crystal	system	functional	remark	standard reduction potential vs SHE [V]
aqueous half-reaction [Ru(C2H7NO)(H2O)4]³⁺ + e⁻ ⇌ [Ru(C2H7NO)(H2O)4]²⁺	ligand, in any protonation state: ethanolamine	r²SCAN-D4/SMD//B3LYP-D4 with no outer waters and a literature proton hydration energy	the same calculation in ωB97M-V/SMD missed its lab check; the method's mean absolute error on like measurements is 0.26 V	0.31